Crystal & Case & Method & Remark & net Bader charge on the reacting Ta atom at the saddle point [e] & net Bader charge on the reacting C atom at the saddle point [e] & net Bader charge on the reacting F atom at the saddle point [e] \\
\hline
bare θ-TaN(0001), ending in Ta & etch step CF4(g) → CF3 (on 3 Ta) + F (on 3 Ta) (CF4 breaking its C-F bond), 0.89 nm² cell & r2SCAN+rVV10 & a structure isn't fully relaxed; the surface is metastable, as it has a lower form & 0.87 & 2.42 & -0.71 \\